CuNiCo2 in P2_1/m, under uniaxial strain of -3% in the [100] direction / PBEsol / average DOS within approximately ±0.2 eV of the Fermi level 1.011 states/eV per atom / spin polarization near EF -66.33 % / maximum spin magnetic moment on a single atom 1.640 μ_B / strain energy 8.059 meV atom⁻¹ / tension-positive uniaxial stress -8.073 GPa
Hf4C3O in Cmmm / LDA (VWN) / average DOS within approximately ±0.2 eV of the Fermi level 0.227 states/eV per atom
MoHfCN in R3m / WC / average DOS within approximately ±0.2 eV of the Fermi level 0.390 states/eV per atom / Fermi velocity averaged over the Fermi surface 5.212 10⁵ m/s
CrV4Ti in F-43m / HSE06 / average DOS within approximately ±0.2 eV of the Fermi level 1.148 states/eV per atom